According to r2SCAN+U, Bi2Fe2O7 (space group Fd-3m) has an absolute local spin moment on Fe including SOC of 3.61 Bohr magnetons and a total ms (with SOC) of 7.99 μB per formula unit.

At the r2SCAN meta-GGA level, CaIrO3 (space group Cmcm) shows an absolute local spin moment on Ir including SOC of 0.36 Bohr magnetons.

According to r2SCAN meta-GGA, Ba2PuN3 (space group Cmcm) has an absolute local spin moment on Pu including SOC of 2.09 Bohr magnetons.

According to r2SCAN+U, Na3UF8 (space group I4/mmm) has an absolute local spin moment on U including SOC of 0.80 Bohr magnetons and a total ms (with SOC) of 0.93 μB per formula unit.

According to r2SCAN meta-GGA, full-Heusler Cu2MnSn has an absolute local spin moment on Mn including SOC of 3.97 Bohr magnetons and a total ms (with SOC) of 4.11 μB per formula unit.

According to r2SCAN meta-GGA, Ta4Co4Si7 (space group I4/mmm) has an absolute local spin moment on Co including SOC of 0.15 Bohr magnetons.